Computed values

| crystal | symmetry | method | remark | ΔHf [eV per atom] |
|---|---|---|---|---|
| Cd2SSe | I-42d | N12 | - | -0.54 |
| molybdenum diphosphide (MoP₂) | #12 | AM05 | doubtful: it includes the strain energy of another functional's geometry | -0.61 |